Simulation summary

According to r²SCAN+rVV10, monoclinic BaAl$_{4}$Te$_{7}$ (space group Pc, #7) has an incompressibility of 28 GPa. In experiments on NaH2PO4 (P21/c), the refractive index is 1.517 (at 589 nm, greatest principal value). According to r²SCAN shifted to the HSE06 gap, monoclinic monosodium phosphate (NaH$_{2}$PO$_{4}$) (space group P2$_{1}$/c, #14) has a n(589 nm) at 7° from c of 1.51, a refractive index at 589 nm nearly normal to the bc plane of 1.52 and a refractive index at 589 nm for light polarized along b of 1.53. At the DFT-r2SCAN level, Sc2AsS (space group R-3m) shows a V$_{zz}$ at the Sc nucleus of 0.16 ×10²¹ V/m², an asymmetry parameter of the electric field gradient at Sc of 0.00, a Sc quadrupolar coupling constant C$_{Q}$ (absolute value) of 0.831 MHz, a highest ν$_{NQR}$(Sc) of 0.178 MHz, a V$_{zz}$ at the As nucleus of 0.57 ×10²¹ V/m² and an asymmetry parameter of the electric field gradient at As of 0.00. At the DFT-r2SCAN level, CaMg5Sn2 (space group Immm) shows a mean Bader basin volume V$_{Bader}$ of Ca of 17.6 Å³, a mean Bader basin volume V$_{Bader}$ of Mg of 11.9 Å³ and a mean Bader basin volume V$_{Bader}$ of Sn of 58.2 Å³. At the r²SCAN+rVV10 shifted to the HSE06 gap level, tetragonal Tl$_{3}$Ge$_{2}$Cl$_{7}$ (space group I4/mmm, #139) shows a computed blueshift of the absorption onset from the bandgap of 0.00 eV, a direct optical absorption onset E$_{onset}$ at 10 μm⁻¹ of 2.47 eV, an α$_{direct}$ at λ = 589 nm of 6.2 per μm and a limiting efficiency of a 0.5-micrometre-thick solar cell based on the direct absorption spectrum of 28.7 %. At the r²SCAN+rVV10 level, orthorhombic K$_{2}$CuP (space group Cmcm, #63) shows an occupation n_3p per K atom of 6.0, an occupied K 3p band center relative to the valence band maximum of -14.86 eV, an occupation n_3d per Cu atom of 9.8, an occupied Cu 3d band center relative to the valence band maximum of -2.17 eV, an occupation n_3p per P atom of 4.7 and an occupied P 3p band center relative to the valence band maximum of -1.72 eV. According to r²SCAN+rVV10, triclinic C$_{16}$H$_{15}$N$_{3}$ (space group P$\bar{1}$, #2) has a 11 component of the elastic stiffness tensor in Voigt notation of 28.1 GPa, a 12 component of the elastic stiffness tensor in Voigt notation of 5.9 GPa, a 13 component of the elastic stiffness tensor in Voigt notation of 9.9 GPa, a 22 component of the elastic stiffness tensor in Voigt notation of 15.3 GPa, a 23 component of the elastic stiffness tensor in Voigt notation of 11.1 GPa and a 33 component of the elastic stiffness tensor in Voigt notation of 16.2 GPa. At the r²SCAN+rVV10 level, triclinic SrBi$_{5}$O$_{9}$ (space group P1, #1) shows a 44 component of the elastic stiffness tensor in Voigt notation of 22.2 GPa, a 55 component of the elastic stiffness tensor in Voigt notation of 16.6 GPa, a 66 component of the elastic stiffness tensor in Voigt notation of 35.0 GPa, a 14 component of the elastic stiffness tensor in Voigt notation of 3.6 GPa, a 15 component of the elastic stiffness tensor in Voigt notation of 8.8 GPa and a 16 component of the elastic stiffness tensor in Voigt notation of 2.2 GPa.